Within MACE-MPA-0 (machine-learned potential), Pb$_{2}$HgZn$_{3}$Te$_{6}$ (space group P3m1) is found to have a volume of 36.2 Å³ per atom.

Within r2SCAN+D3(BJ), TeBr$_{3}$ (space group Cm) (1 GPa) is found to have a volume of 32.1 Å³ per atom.